Calculated properties

Al1 Ba1 Ge1 (P-6m2), r2SCAN structure by PBEsol + Boltzmann transport with a constant relaxation time (remark: the same calculation in r2SCAN missed its lab check on Hall coefficients for a constant mean free path; the lattice has imaginary phonons at 295 K in one or more functionals; so anisotropic that a polycrystal's value can lie far from the mean) => ordinary Hall coefficient for B ∥ a and ω_cτ ≪ 1 at 295 K (R_H < 0 for electrons) 3.52 ×10⁻¹⁰ m³/C, normal Hall coefficient at 295 K in a weak magnetic field parallel to c (negative for n-type conduction) -3.06 ×10⁻¹⁰ m³/C, ordinary Hall coefficient R_0 in the weak-field limit at 295 K, averaged over directions (negative for electron-like carriers) 1.33 ×10⁻¹⁰ m³/C
SiI2OC(CH3)(CHC(CH3)(O)) adsorbed on Co/Si-terminated CoSi(100) by rev-vdW-DF2 (remark: an adsorbate has partly split; some starts fell apart, so it may be short-lived) => minimum adsorbate–surface C–Co distance 2.10 angstrom, minimum adsorbate–surface O–Si distance 1.72 angstrom, minimum adsorbate–surface Si–Co distance 2.19 angstrom, minimum adsorbate–surface I–Co distance 2.63 angstrom, minimum adsorbate–surface I–Si distance 3.08 angstrom, longest C-C bond length in the adsorbate 1.50 angstrom